Simulation summary

DFT-PBEsol predicts that Mg/O co-doped Al0.75Sc0.25N (2.08% Mg on metal sites, 2.08% O on anion sites) constrained to the flat-layered hexagonal geometry (fully relaxed Al35Sc12MgN47O supercell, one special quasi-random structure) (remark: not checked against measurements) has an energy relative to the wurtzite phase of 75.4 meV per formula unit.
DFT (LDA) gives planar-constrained hexagonal h-ZnO with 4.17% of the cations replaced by Li and 4.17% by Ga (fully relaxed Zn44Li2Ga2O48 supercell, one special quasi-random structure) (remark: not checked against measurements) an energy relative to the wurtzite phase of 110.5 meV per formula unit.
DFT (LDA) predicts that rock salt ZnO with uncompensated vacancies on 2.08% of the O sites (Zn48O47 cell at its equilibrium lattice parameters) (remark: the same calculation in r2SCAN+rVV10 missed its lab check) has an energy relative to the wurtzite phase of 226.0 meV per formula unit.
DFT-PBEsol gives ZB Al0.75Sc0.25N containing 4.17% gadolinium (cation basis) (fully relaxed Al34Sc12Gd2N48 supercell, one special quasi-random structure) (remark: not checked against measurements) an energy relative to the wurtzite phase of 105.7 meV per formula unit.
HSE06 on r²SCAN+rVV10 geometries gives ZB ZnO containing 33.3% magnesium (cation basis) (fully relaxed Zn32Mg16O48 supercell, one special quasi-random structure) (remark: not checked against measurements) an energy relative to the wurtzite phase of 33.6 meV per formula unit.
HSE06 on r²SCAN+rVV10 geometries predicts that ZB Ga0.75Sc0.25N containing 12.5% gadolinium (cation basis) (fully relaxed Ga30Sc12Gd6N48 supercell, one special quasi-random structure) (remark: not checked against measurements) has an energy relative to the wurtzite phase of 76.2 meV per formula unit.
DFT-PBEsol predicts that (Ca, Ti)-codoped AlN in the rocksalt structure (16.7% and 16.7% of cation sites, respectively) (fully relaxed Al32Ca8Ti8N48 supercell, one special quasi-random structure) (remark: the same calculation in r2SCAN+rVV10 missed its lab check) has an energy relative to the wurtzite phase of 155.0 meV per formula unit.
DFT-r2SCAN predicts that layered hexagonal (held flat) AlN with Ca on 8.33% of the cation sites and O on 8.33% of the anion sites (stress-free, one quasi-random Al44Ca4N44O4 cell) (remark: not checked against measurements) has an energy relative to the wurtzite phase of 216.1 meV per formula unit.
DFT-PBEsol gives (Na, Sc)-codoped ZnO in the rocksalt structure (4.17% and 4.17% of cation sites, respectively) (fully relaxed Zn44Na2Sc2O48 supercell, one special quasi-random structure) (remark: the same calculation in r2SCAN+rVV10 missed its lab check) an energy relative to the wurtzite phase of 165.1 meV per formula unit.
DFT-r2SCAN gives (Ca, Zr)-codoped AlN in the rocksalt structure (25% and 25% of cation sites, respectively) (fully relaxed Al24Ca12Zr12N48 supercell, one special quasi-random structure) (remark: the same calculation in r2SCAN+rVV10 missed its lab check) an energy relative to the wurtzite phase of 125.8 meV per formula unit.
DFT (LDA) gives Si-doped rocksalt Al0.75Sc0.25N with Si on 18.8% of cation sites and charge-compensating cation vacancies on 6.25% (fully relaxed Al24Sc12Si9N48 supercell, one special quasi-random structure) (remark: the same calculation in r2SCAN+rVV10 missed its lab check) an energy relative to the wurtzite phase of 108.6 meV per formula unit.
HSE06 on r²SCAN+rVV10 geometries predicts that cubic rocksalt (B1) AlN with 8.33% yttrium substitution on the cation sublattice (fully relaxed Al44Y4N48 supercell, one special quasi-random structure) (remark: the same calculation in r2SCAN+rVV10 missed its lab check) has an energy relative to the wurtzite phase of 328.3 meV per formula unit.
DFT-r2SCAN gives layered hexagonal GaN alloyed with Lu (41.7% of the cation sublattice), flat layers imposed (fully relaxed Ga28Lu20N48 supercell, one special quasi-random structure) (remark: not checked against measurements) an energy relative to the wurtzite phase of 186.2 meV per formula unit.
r²SCAN+rVV10 predicts that B3-type AlN with cation-site occupancies of 4.17% Li and 8.33% Ti (fully relaxed Al42Ti4Li2N48 supercell, one special quasi-random structure) (remark: not checked against measurements) has an energy relative to the wurtzite phase of 82.9 meV per formula unit.
DFT-r2SCAN gives ZB ZnO containing 50% cadmium (cation basis) (fully relaxed Zn24Cd24O48 supercell, one special quasi-random structure) (remark: not checked against measurements) an energy relative to the wurtzite phase of 19.6 meV per formula unit.
r²SCAN+rVV10 gives ZB Al0.75Sc0.25N containing 16.7% gadolinium (cation basis) (fully relaxed Al28Sc12Gd8N48 supercell, one special quasi-random structure) (remark: not checked against measurements) an energy relative to the wurtzite phase of 115.8 meV per formula unit.
HSE06 on r²SCAN+rVV10 geometries predicts that rock salt GaN with Sc on 16.7% of the cation sites (stress-free, one quasi-random Ga40Sc8N48 cell) (remark: the same calculation in r2SCAN+rVV10 missed its lab check) has an energy relative to the wurtzite phase of 675.5 meV per formula unit.
HSE06 on r²SCAN+rVV10 geometries predicts that zinc blende GaN with Mg on 12.5% of the cation sites and Si on 12.5% of the cation sites (stress-free, one quasi-random Ga36Mg6Si6N48 cell) (remark: not checked against measurements) has an energy relative to the wurtzite phase of -13.4 meV per formula unit.
HSE06 on r²SCAN+rVV10 geometries predicts that cubic rocksalt (B1) Al0.67Sc0.33N with 4.17% lutetium substitution on the cation sublattice (fully relaxed Al30Sc16Lu2N48 supercell, one special quasi-random structure) (remark: the same calculation in r2SCAN+rVV10 missed its lab check) has an energy relative to the wurtzite phase of 124.8 meV per formula unit.
r²SCAN+rVV10 gives ZB ZnO containing 33.3% cadmium (cation basis) (fully relaxed Zn32Cd16O48 supercell, one special quasi-random structure) (remark: not checked against measurements) an energy relative to the wurtzite phase of 16.5 meV per formula unit.
DFT-r2SCAN predicts that zinc blende GaN with Ca on 16.7% of the cation sites and Ge on 16.7% of the cation sites (stress-free, one quasi-random Ga32Ca8Ge8N48 cell) (remark: not checked against measurements) has an energy relative to the wurtzite phase of 31.5 meV per formula unit.
HSE06 on r²SCAN+rVV10 geometries gives cubic rocksalt (B1) Al0.67Sc0.33N with 25% gallium substitution on the cation sublattice (fully relaxed Al20Sc16Ga12N48 supercell, one special quasi-random structure) (remark: the same calculation in r2SCAN+rVV10 missed its lab check) an energy relative to the wurtzite phase of 235.5 meV per formula unit.
HSE06 on r²SCAN+rVV10 geometries gives zinc blende GaN with Ca on 25% of the cation sites and Zr on 25% of the cation sites (stress-free, one quasi-random Ga24Ca12Zr12N48 cell) (remark: not checked against measurements) an energy relative to the wurtzite phase of 112.8 meV per formula unit.
DFT-PBEsol gives zinc- and oxygen-doped cubic rocksalt Al0.75Sc0.25N (4.17% of cation sites and 4.17% of anion sites, respectively) (fully relaxed Al34Sc12Zn2N46O2 supercell, one special quasi-random structure) (remark: the same calculation in r2SCAN+rVV10 missed its lab check) an energy relative to the wurtzite phase of 99.2 meV per formula unit.
HSE06 on r²SCAN+rVV10 geometries predicts that zincblende Al0.67Sc0.33N with 4.17% of the cations replaced by Be and 4.17% of the anions by O (fully relaxed Al30Sc16Be2N46O2 supercell, one special quasi-random structure) (remark: not checked against measurements) has an energy relative to the wurtzite phase of 110.6 meV per formula unit.
DFT-PBEsol predicts that planar-constrained hexagonal h-AlN with 16.7% of the cations replaced by Zn and 8.33% by V (fully relaxed Al36Zn8V4N48 supercell, one special quasi-random structure) (remark: not checked against measurements; a structure has almost no gap, so the k-mesh may be too coarse) has an energy relative to the wurtzite phase of 189.5 meV per formula unit.
DFT-r2SCAN predicts that zinc blende Al0.83Sc0.17N with O on 6.25% of the anion sites and compensating vacancies on 2.08% of the cation sites (stress-free, one quasi-random Al39Sc8N45O3 cell) (remark: not checked against measurements) has an energy relative to the wurtzite phase of 73.0 meV per formula unit.
r²SCAN+rVV10 gives zinc blende Ga0.75Sc0.25N with Gd on 8.33% of the cation sites (stress-free, one quasi-random Ga32Sc12Gd4N48 cell) (remark: not checked against measurements) an energy relative to the wurtzite phase of 67.8 meV per formula unit.
HSE06 on r²SCAN+rVV10 geometries gives planar-constrained hexagonal h-AlN with 4.17% of the cations replaced by Li and 4.17% by V (fully relaxed Al44Li2V2N48 supercell, one special quasi-random structure) (remark: not checked against measurements) an energy relative to the wurtzite phase of 162.4 meV per formula unit.
DFT-PBEsol predicts that layered hexagonal (flat-constrained) GaN anion-doped with O on 12.5% of anion sites and charge-compensated by vacancies on 4.17% of cation sites (Ga46N42O6 cell at its equilibrium lattice parameters) (remark: not checked against measurements) has an energy relative to the wurtzite phase of 409.0 meV per formula unit.
DFT-PBEsol predicts that B3-type GaN with cation-site occupancies of 25% Mg and 25% Hf (fully relaxed Ga24Mg12Hf12N48 supercell, one special quasi-random structure) (remark: not checked against measurements) has an energy relative to the wurtzite phase of 52.1 meV per formula unit.
r²SCAN+rVV10 gives rock salt AlN with B on 16.7% of the cation sites (stress-free, one quasi-random Al40B8N48 cell) (remark: this method missed its lab check) an energy relative to the wurtzite phase of 428.5 meV per formula unit.